Simulation summary

At the a dielectric-dependent hybrid + SOC level, a PbSn<sub>0.75</sub>Ti<sub>0.25</sub>O<sub>3</sub>/CaHfO<sub>3</sub> heterostructure grown on PbSn<sub>0.75</sub>Ti<sub>0.25</sub>O<sub>3</sub>(001) (remark: this method failed a lab check: barrier for electrons) shows an E<sub>c</sub>(CaHfO<sub>3</sub>) - E<sub>c</sub>(PbSn<sub>0.75</sub>Ti<sub>0.25</sub>O<sub>3</sub>) of 2.36 eV. According to r²SCAN+rVV10, anti-ThCr2Si2-type Gd<sub>2</sub>BiO<sub>2</sub>(101) on hexagonal AlN(11-20) (remark: this method failed a lab check: work of separation) has a W<sub>sep</sub> of 1.80 J m-2. At the r²SCAN+rVV10 level, Im-3m Na(100) on I4/mmm Ba2PbO4(001) (remark: this method failed a lab check: work of separation) shows a W<sub>sep</sub> of 0.768 J m-2. According to r²SCAN+rVV10 with HSE06 band edges, Pmc21 AlGaN2(010) [wurtzite (10-10)] on P63mc AlN(10-10) has an E<sub>v</sub>(AlGaN<sub>2</sub>) - E<sub>v</sub>(AlN) of 0.377 eV and an E<sub>c</sub>(AlGaN<sub>2</sub>) - E<sub>c</sub>(AlN) of -0.879 eV.